LaHfZrN3 [P21/m] by r²SCAN => L* value 59, CIELAB a* (+ red, − green) 0.00, CIELAB b* -1, CIE 1976 a,b chroma 1
VTa₂B₆ [P6/mmm] by r²SCAN => L* value 85, CIELAB a* (+ red, − green) 0.00, CIELAB b* 10, CIE 1976 a,b chroma 10
Mg4PtAg [C2/m] by r²SCAN => L* value 86, CIELAB a* (+ red, − green) 0.00, CIELAB b* 1, CIE 1976 a,b chroma 1
IrBiS₂ [R3̄m] by r²SCAN => L* value 71, CIELAB a* (+ red, − green) -3, CIELAB b* 1, CIE 1976 a,b chroma 3
Mn₂GeC [P6₃/mmc] by r²SCAN => L* value 78, CIELAB a* (+ red, − green) 2, CIELAB b* 4, CIE 1976 a,b chroma 4
CoY₂Ge₄ [Amm2] by r²SCAN => L* value 75, CIELAB a* (+ red, − green) 1, CIELAB b* -1, CIE 1976 a,b chroma 2
TiMn₂Sb [Fm3̄m] by r²SCAN => L* value 79, CIELAB a* (+ red, − green) -1, CIELAB b* 4, CIE 1976 a,b chroma 4
TiP₂ (titanium diphosphide) [P4/nmm] by r²SCAN => L* value 80, CIELAB a* (+ red, − green) -2, CIELAB b* -1, CIE 1976 a,b chroma 2
ordered Sr₁.₅Ca₁.₅Zn₂ [Amm2] by r²SCAN => L* value 89, CIELAB a* (+ red, − green) 1, CIELAB b* 0.00, CIE 1976 a,b chroma 1
Sc4GeSe2S [P2/m] by r²SCAN => L* value 66, CIELAB a* (+ red, − green) -5, CIELAB b* 6, CIE 1976 a,b chroma 8
MnGeAsO [P4/nmm] by r2SCAN+rVV10 => L* value 64, CIELAB a* (+ red, − green) 0.00, CIELAB b* -2, CIE 1976 a,b chroma 2
Al₃Ni₆Si [P2₁/m] by r²SCAN => L* value 75, CIELAB a* (+ red, − green) 1, CIELAB b* 7, CIE 1976 a,b chroma 7
SnNi₄La₂Ge₃ [P4̄m2] by r²SCAN => L* value 73, CIELAB a* (+ red, − green) 1, CIELAB b* 7, CIE 1976 a,b chroma 7
In₃Zr₄Hf₄ [Immm] by r²SCAN => L* value 77, CIELAB a* (+ red, − green) 2, CIELAB b* 3, CIE 1976 a,b chroma 4
Ba₄Se₃Cl [I4/mmm] by r2SCAN+rVV10 => L* value 34, CIELAB a* (+ red, − green) -3, CIELAB b* -13, CIE 1976 a,b chroma 14
AuNi₃P₈ [R3̄] by r²SCAN => L* value 79, CIELAB a* (+ red, − green) -1, CIELAB b* -3, CIE 1976 a,b chroma 3